First-principles data

HSE06 hybrid DFT predicts that a (110) slab of Co$_{2}$NiGa$_{3}$ (P4/mmm) (film thickness 5.9 Å) (remark: doubtful: it includes the strain energy of another functional's geometry) has a surface energy of 1.77 J/m2.
r2SCAN meta-GGA predicts that a germanium atom occupying a niobium lattice site (Ge$_{\mathrm{Nb}}$) (12-fold site) in Nb$_{5}$Te$_{4}$ (I4/m) (1/15 substitution) (remark: doubtful: the cells may differ in a second way, such as a distortion that only some of them made, so their differences needn't come from the stated change) has a lattice constant a of 10.48 Å, a lattice constant c of 3.925 Å, a mean distance from the doped site to its 12 nearest neighbours of 2.869 Å and a change in volume per atom of 7.836 %.